* Ca4N4ClF in C2, #5: SevenNet-l3i5 (machine-learned potential) volume 16.7 A^3/atom
* C12H16Cl4N2O6Pt in P-1, at 2 GPa: r²SCAN+SOC calculated direct band gap 1.427 eV
* Y3Co3Sn in Cmcm, #63: PBEsol a-axis length 4.179 Å, length of lattice vector b 9.941 Å, c-axis lattice parameter 12.91 Å, theoretical density 6.960 g cm⁻³, average nearest-neighbor distance 2.562 Å
* Ti2CrPt9 in P4/mmm, #123, -3% biaxial strain in the (110) plane: PBEsol relative change in the (110) interplanar spacing 3.058 %
* quartz-type germania, -3% uniaxial strain along [0001], other dimensions held: AM05 me* 0.42 m₀
* HfFeHg4 in F-43m, #216: BLYP electronic density of states near the Fermi level (within about 0.2 eV) 0.615 states/eV per atom, spin polarization near the Fermi level 1.09 %, maximum local spin moment 2.656 μ_B
* Mg2Co2Pb in P4/mbm: SevenNet-l3i5 (machine-learned potential) (remark: doubtful: it relaxed to a cell whose proportions differ from the given one's by over 8%) elastic constant C44 38.38 GPa, ν_VRH 0.351, longitudinal wave velocity of the polycrystalline aggregate 3.654 km s⁻¹, aggregate shear-wave velocity VS 1.751 km s⁻¹, elastic-constant Debye temperature TD 228.0 K
* Li2HSbS4 in P1, #1: r2SCAN (remark: doubtful) me* 0.91 m₀
* MnTe in P42/mnm, on the lattice of ZnTe: PBEsol calculated band gap 0.00 eV; vs expt.: unstrained MnTe (NiAs type, P63/mmc): band gap 1.3 eV (bulk crystal)
* CoRh4Ni2Cu in P4mm, #99: PET-OMat-S (machine-learned potential) enthalpy of formation 0.07 eV per atom
* NiCo4Pd in P3m1: PBEsol electronic density of states near the Fermi level (within about 0.2 eV) 0.884 states/eV per atom, spin polarization near the Fermi level -62.02 %, maximum local spin moment 1.719 μ_B
* Ba3SSe2 in Immm, +3% shear strain between [001] and [100]: GLLB-SC (remark: doubtful) me* 0.45 m₀
* In5Ga2AlN8 in P3m1: r2SCAN a-axis length 3.398 Å, c-axis lattice parameter 22.25 Å, theoretical density 6.364 g cm⁻³, average nearest-neighbor distance 2.024 Å
* hcp aluminum, +1.6% uniaxial strain along [0001], other dimensions held: PBEsol electronic density of states near the Fermi level (within about 0.2 eV) 0.429 states/eV per atom, average Fermi velocity 14.69 10⁵ m/s
* Hf2MnSe3S3 in Cm, #8: r²SCAN+rVV10 (remark: doubtful: it includes the strain energy of another functional's geometry) enthalpy of formation -1.37 eV per atom
* C2N2O6S2 in C2/c, #15, at 3 GPa: LDA (remark: doubtful) hole effective mass (harmonic mean over directions) 5.651 m₀
* SrLaVO4 in Fmm2, #42: r2SCAN electronic density of states near the Fermi level (within about 0.4 eV) 0.234 states/eV per atom, spin polarization near the Fermi level 99.21 %, maximum local spin moment 1.544 μ_B, energy per atom referenced to the Cmmm structure -4.08 meV/atom
* CdHg3MgS5 in R3m, at 1.5 GPa: HSE06 calculated band gap 1.06 eV
* Y2SnTe4 in P1, #1, P1 order: HSE06 volume 35.3 A^3/atom
* cesium lead bromide (CsPbBr3) in P4/mbm, #127, -3% uniaxial strain along [001], other dimensions held: HSE06 (remark: doubtful: the result may have an error that comes from the set-up or the analysis) me* 0.26 m₀
* NbP2 in C2/m, -1% biaxial strain in the (010) plane: SG4 volume 15.2 A^3/atom
* Fe7Ni in Fm-3m: HSE06 (remark: not the ground state) net spin moment 2.78 Bohr magnetons per atom
* HfZr2SiC4 in P3m1, #156: PBEsol calculated band gap 0.60 eV
* CaMg2BN3 in I4/mmm: PBEsol calculated direct band gap 0.726 eV